Task: estimate the HSE06 on r2SCAN geometries result for a Ga atom (bonded to 5 O at 1.86 to 2.13 Å) in a-InGaZnO4 at a low density of 5.53 g/cm³ (pristine structure from quench run 3) (remark: such values missed their lab check; a learned potential made the glass).
Answer: quadrupole coupling C_Q of ⁷¹Ga 16.3 MHz